First-principles data

We ran B2GP-PLYP-D3(BJ)//ωB97X-D3(BJ) on the unimolecular decomposition of TiHF(g) to TiF(g) and H(g) (remark: not checked against measurements) and found that its bond strength (BDE, 0 K) is 2.75 eV.
We ran B2GP-PLYP-D3(BJ)//ωB97X-D3(BJ) on the gas-phase dissociation Mo(CO)4(PF3) → Mo(CO)3(PF3) + CO (remark: not checked against measurements) and found that its bond strength (BDE, 0 K) is 1.73 eV.